First-principles data

| Crystal | Space group | Case | Method | Result |
|---|---|---|---|---|
| Bi2GeS4 | R-3m, rhombohedral | - | rev-vdW-DF2 | density 6.02 g/cc; E_hull (compound itself excluded from the hull) 33 meV atom⁻¹ |
| SnMgCu2Te4 | I-42m, tetragonal | temperature: 300, bands: hse06, doping: 19 | Boltzmann transport with scattering in proportion to the density of states (r2SCAN's bands fitted to HSE06's, with spin-orbit coupling) | Seebeck coefficient at 300 K and an electron concentration of 10¹⁹ cm⁻³ (scattering rate proportional to the DOS) -107 μV/K; Seebeck coefficient at 300 K and a hole concentration of 10¹⁹ cm⁻³ (scattering rate proportional to the DOS) 208 μV/K |